Calculated properties

As2NiSrV in #119
functional: rMS-RPBEl
magnetization M: 0.23 Bohr magnetons per atom

CrN4NbZr2 in #119, ferromagnetic (101) sheets with alternating magnetization
functional: r2SCAN
remark: doubtful: it includes the strain energy of another functional's geometry
energy referenced to the state obtained from a ferromagnetic (FM) initial guess: 76.01 meV per Cr atom

GePtSiV in #99, at the lattice parameters of PtNiGeSi
functional: r2SCAN
density of states N(E) averaged over approximately E_F ± 0.2 eV: 0.652 states/eV per atom
mean Fermi speed: 2.986 10⁵ m/s

rock-salt OY
functional: v2-sregTM
calculated energy gap: 0.00 eV